formula & case & method & remark & result \\
\hline
a-Si3N4 surface bearing 4.3 NH2 groups and 4.3 NH groups per nm² & reaction N-H* + HfCl4 → N-HfCl3* + HCl at a full inhibitor layer of pinacolborane (bound by HBpin + H* → BC6H12O2* + H2; 1.7 per nm²), 1.16 nm² supercell & r²SCAN+rVV10 & an unconfirmed saddle; one patch of a glass that a learned potential made; the slab has a lower form & transition-state Bader charge of the reacting H atom 0.42 e; transition-state Bader charge of the reacting Hf atom 2.47 e; transition-state Bader charge of the reacting Cl atom -0.56 e \\
bare W(110) & reaction [C6H5N]H* + Hf(NMe2)4 → [C6H5N]Hf(NMe2)3* + HNMe2 (Hf(NMe2)4 = tetrakis(dimethylamido)hafnium) at a full inhibitor layer of aniline (bound by aniline → C6H6N* + ½ H2; 2.7 per nm²), 1.48 nm² cell & r²SCAN+rVV10 & - & transition-state Bader charge of the reacting H atom 0.45 e; transition-state Bader charge of the reacting Hf atom 2.46 e \\
OH-terminated amorphous HfO2 (6.7 OH nm⁻²) & reaction O-H* + Hf(NO3)4 → O-Hf(NO3)3* + HNO3 at a full inhibitor layer of bis(dimethylamino)dimethylsilane (bound by SiMe2(NMe2)2 + H* → SiC4H12N* + C2H7N; 1.7 per nm²), 1.19 nm² supercell & r²SCAN+rVV10 & an unconfirmed saddle; one patch of a glass that a learned potential made & transition-state Bader charge of the reacting H atom 0.64 e; transition-state Bader charge of the reacting Hf atom 2.74 e \\
TiN(111), with a full layer of O in the places of the next N, and H on one O in three & reaction O-H* + Hf(MeCp)2Me2 → O-Hf(MeCp)Me2* + MeCpH (Hf(MeCp)2Me2 = dimethylbis(methylcyclopentadienyl)hafnium), 1.62 nm² cell & r²SCAN+rVV10 & an unconfirmed saddle & transition-state Bader charge of the reacting H atom 0.10 e; transition-state Bader charge of the reacting Hf atom 2.24 e \\
amorphous InGaZnO4 with 6.9 OH per nm² & reaction O-H* + MoF6 → O-MoF5* + HF (with that O pulled off the surface in the product's settled form), 1.16 nm² cell & r²SCAN+rVV10 & one patch of a glass that a learned potential made; other bonds change too; the slab has a lower form & transition-state Bader charge of the reacting H atom 0.70 e; transition-state Bader charge of the reacting Mo atom 3.09 e; transition-state Bader charge of the reacting F atom -0.78 e \\